Computed values

* HfZrO4 in Pmmn, (100) surface, 3.6 Å film: GGA-PBE surface energy 0.80 J/m²
* C40 NbSi2(0001), 8.8 Å film: PET-OMAD-S (machine-learned potential) surface energy 2.13 J/m²
* hexagonal NaBaP(10-10) in P-62m, 20.4 Å film: r²SCAN surface energy 0.64 J/m²
* monoclinic Al6P4SbAs(010) in Cm, 6.0 Å film: PET-OMat-S (machine-learned potential) surface energy 0.90 J/m²
* fcc Cu(111), 12.6 Å film: LDA surface energy 1.75 J/m² [measured: Cu (Fm-3m): mean surface energy = 1.65 J/m² (solid-vapor)]
* zincblende AlAs(110) in F-43m, 18.1 Å film: PET-OMAD-S (machine-learned potential) surface energy 0.79 J/m²
* zircon-type ZrSiO4(110), 4.6 Å film: MACE-MPA-0 (machine-learned potential) surface energy 1.13 J/m²
* Ta3Ge4Si2 in C222, (001) surface, 13.4 Å film: GGA-PBEsol surface energy 2.00 J/m²